Simulation summary

GaN (10-10) (P63mc) covered by MgCl2 (0001) (P-3m1) by r2SCAN+rVV10 with HSE06 band edges -> valence band offset Ev(MgCl2) − Ev(GaN) -2.64 eV, conduction band offset Ec(MgCl2) − Ec(GaN) 1.16 eV